{"compound": "ScMnC2", "space_group": "P4/nmm, #129", "method": "r2SCAN meta-GGA", "remark": "doubtful", "lowest optical phonon at the zone centre (negative if imaginary) [cm⁻¹]": -120.1}